DFT results

At the DFT-LDA level, Ti4PdS8 (space group I-4m2, tetragonal) (remark: doubtful: it includes the strain energy of another functional's geometry) shows a formation energy of -1.3 eV/atom.